DFT results

[DFT-r2SCAN] NbTaGe [Fmmm], uniaxial strain ∥ [001]: +1% (remark: without LO-TO splitting): highest phonon wavenumber at q = 0 (without LO–TO splitting) = 298 cm-1
[DFT-HSE06] AlAgSc2 [P4/mmm] (remark: without LO-TO splitting): highest phonon wavenumber at q = 0 (without LO–TO splitting) = 274 cm-1